DFT results

Within r2SCAN+rVV10, YZnPS (R-3m) is found to have an E_exfol of 16.4 meV/Å², an exfoliation energy of 29 meV/atom, a monolayer ionization energy of 6.50 eV and a monolayer electron affinity of 5.05 eV. Within r2SCAN+rVV10, ZnGeF4 (P-1) is found to have an E_exfol of 21.9 meV/Å², an exfoliation energy of 47 meV/atom, an E_exf (unrelaxed layer) of 26.5 meV/Å² and a monolayer ionization energy of 6.98 eV. Au2(SeO3)2(SeO4) (Cmc21) was studied in r2SCAN+rVV10, where its E_exfol equals 33.6 meV/Å², its exfoliation energy equals 118 meV/atom, its electrostatic potential step across the monolayer equals 2.19 eV and its overall nucleus-to-nucleus thickness of the 2D sheet equals 3.89 Å. Within r2SCAN+rVV10, Sb2OSe2 (C2/m) is found to have an E_exfol of 25.1 meV/Å², an exfoliation energy of 108 meV/atom and a monolayer ionization energy of 5.27 eV. ScPaS4 (C2/m) was studied in r2SCAN+rVV10, where its E_exfol equals 15.5 meV/Å², its exfoliation energy equals 67 meV/atom, its monolayer ionization energy equals 6.85 eV and its monolayer electron affinity equals 5.13 eV. SiS2 (P-3m1) was studied in r2SCAN+rVV10, where its E_exfol equals 17.1 meV/Å², its exfoliation energy equals 53 meV/atom, its monolayer ionization energy equals 6.77 eV and its monolayer electron affinity equals 5.00 eV. Within r2SCAN+rVV10, PtSeS (P3m1) is found to have an E_exfol of 23.7 meV/Å², an exfoliation energy of 91 meV/atom, an electrostatic potential step across the monolayer of 0.74 eV and an overall nucleus-to-nucleus thickness of the 2D sheet of 2.58 Å. Ni2PtS6 (C2/m) was studied in r2SCAN+rVV10, where its E_exfol equals 20.5 meV/Å², its exfoliation energy equals 68 meV/atom and its exfoliation energy from a more stable stacking equals 21.3 meV/Å². SbTeBr (P3m1) was studied in r2SCAN+rVV10, where its E_exfol equals 17.7 meV/Å², its exfoliation energy equals 89 meV/atom, its electrostatic potential step across the monolayer equals 0.98 eV and its overall nucleus-to-nucleus thickness of the 2D sheet equals 3.52 Å. TiAsS4 (P2/m) was studied in r2SCAN+rVV10, where its E_exfol equals 18.5 meV/Å², its exfoliation energy equals 64 meV/atom, its monolayer density of states at the Fermi level equals 0.33 per eV per atom, its work function W of the 2D sheet equals 6.20 eV and its overall nucleus-to-nucleus thickness of the 2D sheet equals 2.78 Å. Within r2SCAN+rVV10, Ba6AuP2 (C2/m) is found to have an E_exfol of 35.1 meV/Å², an exfoliation energy of 222 meV/atom, a monolayer density of states at the Fermi level of 0.64 per eV per atom, a work function W of the 2D sheet of 2.81 eV and a M_tot (monolayer) of 0.63 μB per formula unit. Ta2MoSeS5 (Cm) was studied in r2SCAN+rVV10, where its E_exfol equals 23.5 meV/Å², its exfoliation energy equals 74 meV/atom, its monolayer density of states at the Fermi level equals 0.42 per eV per atom, its electrostatic potential step across the monolayer equals 0.14 eV and its overall nucleus-to-nucleus thickness of the 2D sheet equals 3.27 Å.